DFT results

crystal; case; method; remark; result
O vacancy near the SiO₂/Si₀.₇₅Ge₀.₂₅(001) interface, Si₀.₇₅Ge₀.₂₅ coherently strained to Si; 0.9 Å into the Si0.75Ge0.25 from interface 1, total charge 0, reaction: among the atoms of Si-Si + NH3, a step that breaks N-H and forms Si-H; HSE; "one path at one site in one model; not checked against measurements"; "EIS relative to neutral site + NH₃(g) -0.13 eV; formation energy of the final state from the neutral site and gas-phase NH₃ -0.47 eV"
ordinary germanium-germanium bond near the boundary between nitridated GeO₂ and the Ge(001) surface; 1.1 Å into the Ge from interface 2, total charge 0, reaction: among the atoms of Ge-Ge + NH3, a step that breaks Ge-N, Ge-Ge and N-H and forms Ge-H, Ge-H, Ge-O and Ge-N; r²SCAN; "one path at one site in one model; an end point may not be fully relaxed; the path dips below its start; not checked against measurements"; EIS relative to neutral site + NH₃(g) 0.52 eV